Calculated properties

HSE run on DyCuOSe [P4/nmm] (remark: 4f levels left out) finished: calculated least direct gap = 2.40 eV
r²SCAN run on Mg2HfTi2N5 [Immm] finished: volume = 10.3 Å³/atom
r2SCAN+rVV10 run on CeBr2 [P63/mmc] finished: calculated band gap = 0.44 eV
r²SCAN run on KNaGdNbO5 [P4/nmm] finished: density = 4.96 g/cm³, energy above competing phases = -7 meV/atom, cohesive energy = 5.85 eV/atom
the study of a defect (r2SCAN, against HSE06's band edges) run on ZnIn2SnO6 [R3], Ag on In's site finished: defect's formation energy in mid-gap, under the growth that favours it = 2.22 eV
G0W0@r2SCAN run on Sc4Hf3O12 [P-1], start: r²SCAN finished: least direct gap by G0W0 from r2SCAN = 6.75 eV, excess of the least direct gap over the band gap by G0W0 from r2SCAN = 0.04 eV
HSE run on K2LiNbO4 [P21/c] finished: calculated band gap = 5.63 eV
r²SCAN run on Cu2ZnSiSe3S [Cm], (010) slab finished: adsorption energy of whole CH4 in r2SCAN = -0.11 eV
r²SCAN run on Tl6WO12 [R-3] finished: net magnetic moment = 0.00 μB/atom
r²SCAN run on Mg16HfTi7O32 [C2], (20-1) slab finished: surface energy = 1.65 J/m2
r2SCAN+rVV10 run on ZnBe4Te5 [I-4] finished: volume = 23.4 Å³/atom
r²SCAN run on CsAlTe3 [P21/c] finished: formation energy = -0.81 eV/atom
r²SCAN run on Lu3SeS2 [P-3m1] finished: net magnetic moment = 0.00 μB/atom
r2SCAN+rVV10 run on CaGa5 [P6/mmm] finished: bulk modulus = 57 GPa, shear modulus = 7 GPa, Young's modulus = 19 GPa
HSE06+D3 run on CdInSbTe [R3m] finished: net magnetic moment = 0.00 μB/atom
HSE run on Cu2HgSnTe3S [Cm] finished: calculated least direct gap = 0.44 eV